DFT results

| compound | case | method | remark | shortest bond length Cl-Ni (to the surface) [Å] | longest bond length Cl-Ni (to the surface) [Å] | height above the adsorbate-free surface's top heavy atom [Å] |
|---|---|---|---|---|---|---|
| pristine nickel (111) substrate | Cl atom (bonded to 3 Ni of the surface) of the adsorbed product of the step MoCl5 → MoCl4* + Cl*, coverage 1.20 per nm² | r²SCAN+rVV10 | the product may have lower forms | 2.29 | 2.31 | 1.8 |